1. perovskite-structured SrHfO3, biaxially strained (110) film, ε = +2%, Pnma structure: PBEsol (remark: not checked against measurements) strain energy relative to the stress-free cell 42.5 meV per formula unit, mean in-plane stress (positive if tensile) 5.2 GPa
2. perovskite-structured SrTiO3, Cc-symmetry film with +2% equibiaxial strain in the (111) plane: r²SCAN+rVV10 (remark: not checked against measurements; functionals give different space groups) strain energy relative to the stress-free cell 48.2 meV per formula unit, mean in-plane stress (positive if tensile) 6.3 GPa
3. perovskite-structured LaAlO3, epitaxial (111) film, 0% in-plane biaxial strain, C2/c symmetry: r²SCAN+rVV10 (remark: not checked against measurements; its symmetry isn't settled) strain energy relative to the stress-free cell 0.1 meV per formula unit, mean in-plane stress (positive if tensile) 0.2 GPa
4. perovskite PbTiO3, (001) film at +1% biaxial strain, space group Amm2: LDA (remark: not checked against measurements) strain energy relative to the stress-free cell 17.7 meV per formula unit, mean in-plane stress (positive if tensile) 1.5 GPa
5. rutile TiO2 with 2 Ga for Ti and 1 O vacancy in 8 formula units, lowest arrangement found, (110) film clamped to the lattice of SnO2, space group P1: LDA (remark: not checked against measurements; for one orientation of the dopants) strain energy relative to the stress-free cell 234.9 meV per formula unit, mean in-plane stress (positive if tensile) 14.3 GPa, strain imposed on the film's plane through the basal lattice constant (positive if tensile) 3.85 %, strain imposed on the film's plane through lattice constant c (positive if tensile) 8.36 %
6. TiO2 (rutile), (100) film clamped to the lattice of SnO2, space group Pnn2: PBEsol (remark: not checked against measurements) strain energy relative to the stress-free cell 237.1 meV per formula unit, mean in-plane stress (positive if tensile) 13.5 GPa, strain imposed on the film's plane through the basal lattice constant (positive if tensile) 3.83 %, strain imposed on the film's plane through lattice constant c (positive if tensile) 9.26 %
7. Be-doped rock-salt MgO (4 Be replacing Mg in 16 formula units), one special quasirandom structure, (111) epitaxial film, biaxial misfit strain +1%, P1: r²SCAN+rVV10 (remark: not checked against measurements; for one orientation of the dopants) strain energy relative to the stress-free cell 3.7 meV per formula unit, mean in-plane stress (positive if tensile) 3.3 GPa
8. Ba-doped SrTiO3 perovskite (1 Ba replacing Sr per 4 f.u.), (111) film, -2% epitaxial strain, Pm phase: LDA (remark: not checked against measurements; for one orientation of the dopants) strain energy relative to the stress-free cell 56.7 meV per formula unit, mean in-plane stress (positive if tensile) -8.1 GPa
9. perovskite-structured SrZrO3, epitaxial (111) film, +2% in-plane biaxial strain, P21/c symmetry: LDA (remark: not checked against measurements) strain energy relative to the stress-free cell 42.3 meV per formula unit, mean in-plane stress (positive if tensile) 5.3 GPa
10. rutile TiO2, (100) film at +3% biaxial strain, space group Pnn2: r²SCAN+rVV10 (remark: not checked against measurements) strain energy relative to the stress-free cell 56.4 meV per formula unit, mean in-plane stress (positive if tensile) 9.1 GPa
11. Ba-doped SrTiO3 perovskite (4 Ba replacing Sr per 8 f.u.), one quasi-random cell, (111) film at +2% biaxial strain, space group Cc: r²SCAN+rVV10 (remark: not checked against measurements; for one orientation of the dopants) strain energy relative to the stress-free cell 46.7 meV per formula unit, mean in-plane stress (positive if tensile) 5.8 GPa
12. Ba-doped SrTiO3 perovskite (3 Ba replacing Sr per 4 f.u.), lowest arrangement found, (001) film at -1% biaxial strain, space group Pm: PBEsol (remark: not checked against measurements; functionals give different space groups; for one orientation of the dopants) strain energy relative to the stress-free cell 5.7 meV per formula unit, mean in-plane stress (positive if tensile) -1.5 GPa
13. perovskite-structured LaScO3, biaxially strained (111) film, ε = 0%, Pnma structure: r²SCAN+rVV10 (remark: not checked against measurements; functionals give different space groups) strain energy relative to the stress-free cell 3.4 meV per formula unit, mean in-plane stress (positive if tensile) 1.0 GPa
14. perovskite-structured SrSnO3, biaxially strained (001) film, ε = 0%, Pnma structure: LDA (remark: not checked against measurements) strain energy relative to the stress-free cell 0.0 meV per formula unit, mean in-plane stress (positive if tensile) 0.1 GPa
15. rutile-type TiO2 with 1 substitutional Al on the Ti sublattice and 1 interstitial H per 8-formula-unit cell, lowest-energy configuration found, (001) film under +2% biaxial strain, space group P1: LDA (remark: not checked against measurements) strain energy relative to the stress-free cell 25.5 meV per formula unit, mean in-plane stress (positive if tensile) 6.4 GPa
16. TiO2 (rutile), (110) film at 25% of the full misfit strain on IrO2, space group P42/mnm: r²SCAN+rVV10 (remark: not checked against measurements; its symmetry isn't settled; one mode may be slightly unstable) strain energy relative to the stress-free cell 12.2 meV per formula unit, mean in-plane stress (positive if tensile) 3.4 GPa, strain imposed on the film's plane through the basal lattice constant (positive if tensile) -0.60 %, strain imposed on the film's plane through lattice constant c (positive if tensile) 1.78 %